Calculated properties

Task: estimate the vdW-DF3-opt1 result for LiC2S2 in C2/m (remark: without LO-TO splitting).
Answer: highest phonon wavenumber at q = 0 (without LO–TO splitting) 1463 cm⁻¹

Q: What does MACE-MPA-0 (machine-learned potential) give for Cu$_2$NiSn$_2$ in P-6m2?
A: The lowest Γ-point phonon frequency excluding acoustic modes (imaginary reported as negative) is 68.65 cm⁻¹.

Task: estimate the vdW-DF3-opt2 result for GaMoW in I4mm.
Answer: electronic density of states near the Fermi level (within about 0.2 eV) 0.830 states/eV per atom and average v$_F$ 3.422 10⁵ m/s

Task: estimate the HSE06 result for InPd$_4$Sr in F-43m (remark: doubtful: it includes the strain energy of another functional's geometry).
Answer: formation energy per atom -0.6 eV per atom

Task: estimate the rev-vdW-DF2 result for PtSSe in C2/m (-1.2% biaxial strain in the (100) plane).
Answer: E$_{strained}$ − E$_{unstrained}$ 3.581 meV per atom and ⟨σ$_∥$⟩ (tension positive) -2.224 GPa

Q: What does SevenNet-0 (machine-learned potential) give for ordered GaP$_{0.6}$Sb$_{0.4}$ in R3m (+1.6% uniaxial strain along [11-20]) (remark: without LO-TO splitting)?
A: The highest phonon wavenumber at q = 0 (without LO–TO splitting) is 340 cm⁻¹.

Task: estimate the LDA result for AgCd$_2$GaTe$_4$ in I-42m (+1% biaxial strain in the (001) plane).
Answer: theoretical band-gap energy 0.2 eV

Q: What does LDA give for BaN$_2$O$_8$Zr in P-3m1?
A: The theoretical minimum direct energy gap is 2.656 eV.

Task: estimate the PBEsol result for LiZrIrSi in F-43m (remark: without LO-TO splitting).
Answer: highest phonon wavenumber at q = 0 (without LO–TO splitting) 421 cm⁻¹

Task: estimate the PBEsol result for TeZr$_3$ in Pm-3m.
Answer: formation energy per atom -0.4 eV per atom

Task: estimate the PBEsol result for CHfMoN in Pmn2$_1$.
Answer: average volume per atom 11 A^3/atom

Task: estimate the PBEsol result for LaLuO$_8$V$_2$ in I-4m2.
Answer: total (electronic + ionic) dielectric constant 13

Task: estimate the r2SCAN+D3(BJ) result for GaSeBr in P21/m.
Answer: hole eff. mass (directional harmonic avg.) 0.819 m_0

Task: estimate the r2SCAN+D3(BJ) result for LuO$_4$Sb in I4$_1$/a.
Answer: total (electronic + ionic) dielectric constant 35

Q: What does r2SCAN-L give for CuInMg$_2$S$_4$ in I-42m?
A: The average volume per atom is 22 A^3/atom.

Experimentally, unstrained PtS (P42/mmc) has an optical gap of 0.8 eV (298 K).
Task: estimate the revM11 result for PtS in P42/mmc (+0.75% shear strain between [001] and [100]).
Answer: theoretical band-gap energy 6.6 eV